Calculated properties

| Compound | System | Method | Remark | Total ionization cross section at an incident electron energy of 50 eV [Å²] | Total ionization cross section at an incident electron energy of 70 eV [Å²] | Total ionization cross section at an incident electron energy of 100 eV [Å²] | Total ionization cross section at an incident electron energy of 200 eV [Å²] | Total ionization cross section at an incident electron energy of 500 eV [Å²] | Total ionization cross section at an incident electron energy of 1000 eV [Å²] |
|---|---|---|---|---|---|---|---|---|---|
| gaseous RhCp(CO)(PF3) | name: carbonyl(cyclopentadienyl)(trifluorophosphine)rhodium | binary-encounter-Bethe (BEB) theory on Hartree-Fock orbitals with an ωB97M-V threshold | not checked against measurements; Hartree-Fock's electronic state may differ from DFT's | 19.8 | 21.9 | 22.2 | 18.8 | 11.7 | 7.25 |
| gaseous GeH2(PMe3) | name: dihydrido(trimethylphosphine)germanium | binary-encounter-Bethe (BEB) theory on Hartree-Fock orbitals with an ωB97M-V threshold | not checked against measurements | 16.7 | 17.0 | 15.9 | 12.0 | 6.79 | 4.05 |
| gaseous HfCp(NMe2)3 | name: (cyclopentadienyl)tris(dimethylamido)hafnium | binary-encounter-Bethe (BEB) theory on Hartree-Fock orbitals with an ωB97M-V threshold | not checked against measurements; Hartree-Fock's electronic state may differ from DFT's | 35.9 | 38.2 | 37.3 | 29.7 | 17.4 | 10.6 |
| gaseous HfCpCl | name: chloro(cyclopentadienyl)hafnium | binary-encounter-Bethe (BEB) theory on Hartree-Fock orbitals with an ωB97M-V threshold | not checked against measurements; Hartree-Fock's electronic state may differ from DFT's; a ground state's spin is unsure; spin-contaminated | 18.3 | 18.9 | 18.0 | 14.0 | 8.09 | 4.88 |
| gaseous W(CO)(NH3) | name: ammine(carbonyl)tungsten | binary-encounter-Bethe (BEB) theory on Hartree-Fock orbitals with an ωB97M-V threshold | not checked against measurements; Hartree-Fock's electronic state may differ from DFT's | 12.2 | 12.4 | 11.8 | 9.30 | 5.47 | 3.33 |
| gaseous ZrO(OH) | name: hydroxooxozirconium | binary-encounter-Bethe (BEB) theory on Hartree-Fock orbitals with an ωB97M-V threshold | not checked against measurements; Hartree-Fock's electronic state may differ from DFT's | 7.42 | 7.84 | 7.74 | 6.35 | 3.87 | 2.38 |
| gaseous MnMe | name: methylmanganese | binary-encounter-Bethe (BEB) theory on Hartree-Fock orbitals with an ωB97M-V threshold | not checked against measurements; Hartree-Fock's electronic state may differ from DFT's; a ground state's spin is unsure | 7.21 | 7.30 | 6.95 | 5.50 | 3.31 | 2.04 |
| gaseous Mg(allyl) | name: (allyl)magnesium | binary-encounter-Bethe (BEB) theory on Hartree-Fock orbitals with an ωB97M-V threshold | not checked against measurements | 11.0 | 11.0 | 10.3 | 7.69 | 4.34 | 2.59 |
| gaseous SiMe2(OH) | name: hydroxodimethylsilicon | binary-encounter-Bethe (BEB) theory on Hartree-Fock orbitals with an ωB97M-V threshold | not checked against measurements | 10.2 | 10.8 | 10.5 | 8.28 | 4.84 | 2.93 |
| gaseous GeF | name: fluorogermylidyne radical | binary-encounter-Bethe (BEB) theory on Hartree-Fock orbitals with an ωB97M-V threshold | not checked against measurements | 4.32 | 4.47 | 4.30 | 3.42 | 2.04 | 1.25 |
| gaseous Mo(NMe2)2 | name: bis(dimethylamido)molybdenum | binary-encounter-Bethe (BEB) theory on Hartree-Fock orbitals with an ωB97M-V threshold | not checked against measurements; Hartree-Fock's electronic state may differ from DFT's | 19.9 | 21.0 | 20.5 | 16.3 | 9.59 | 5.82 |
| gaseous HfCpH2 | name: (cyclopentadienyl)dihydridohafnium | binary-encounter-Bethe (BEB) theory on Hartree-Fock orbitals with an ωB97M-V threshold | not checked against measurements; Hartree-Fock's electronic state may differ from DFT's | 15.7 | 16.3 | 15.6 | 12.1 | 7.02 | 4.24 |